Simulation summary

Compound, Space group, System, Theory, Remark, Result
Ta2WSi, P42/nbc, (110) surface, r2SCAN, -, surface formation energy 2.6 J/m^2
ZnAlN, "Pm, #6", -, r2SCAN, -, volumetric mass density 4.88 g/cm³; energy above the convex hull of competing phases 49 meV atom⁻¹; E_coh 4.32 eV atom⁻¹; density of states at the Fermi energy 0.09 per eV per atom
Ti4CO4, "C2/m, #12", -, r2SCAN, -, shear modulus μ 113 GPa; Young's modulus of elasticity 277 GPa
Mo6Co5Si7 (010) surface, "C2/m, #12", no spin, r2SCAN, -, surface formation energy 2.5 J/m^2
YNi4PSe4, P3, -, r2SCAN+rVV10, the magnetic order is undecided, largest atomic magnetic moment 0.49 μB; μ0M 0.07 T; abs(P(EF)) 1 %; energy change from FM to the most stable non-FM ordering 0.0 meV per magnetic atom
NaMoRe2O6, P-1, -, r2SCAN+rVV10, -, formation energy from the elements -1.8 eV atom⁻¹
Ni3Mo8N12, "R-3, #148", -, r2SCAN, -, shear modulus μ 180 GPa; Young's modulus of elasticity 451 GPa
lacunar spinel GaNb4S8, -, -, PBEsol+DMFT at 600 K with a fixed double counting, -, share of the density of states projected onto magnetic ions at the poorer gap edge in dynamical mean-field theory (0 if there is no gap or a wide band sets it) 0.00 %
AgClF, "P4_1, #76", -, r2SCAN, -, max. AM spin splitting 0.27 eV; mean altermagnetic spin-splitting energy ⟨ΔE⟩ 0.095 eV; altermagnetic (AM) stabilisation energy ΔE = min(E_non-AM) − min(EAM) -2.5 meV per magnetic atom
SrLa2NiTe5, "P1, #1", -, r2SCAN, -, volumetric mass density 6.25 g/cm³; energy above the convex hull of competing phases 140 meV atom⁻¹; E_coh 4.26 eV atom⁻¹; density of states at the Fermi energy 0.11 per eV per atom
Ti2MnFeRuCu, P4/nmm, -, r2SCAN, -, volumetric mass density 7.45 g/cm³; energy above the convex hull of competing phases 61 meV atom⁻¹; E_coh 4.91 eV atom⁻¹; density of states at the Fermi energy 0.70 per eV per atom
Sr2CoPdAs2, "P-6m2, #187", "double counting: fixed, bands: r2scan, kelvin: 600", "r2SCAN+DMFT at 600 K with a fixed double counting, paramagnetic", -, energy gap from paramagnetic DMFT 0.0 eV; largest screened local moment along one axis from paramagnetic DMFT 1.37 μB; largest equal-time local moment ⟨m_z²⟩^(1/2) from dynamical mean-field theory (DMFT) 1.69 μB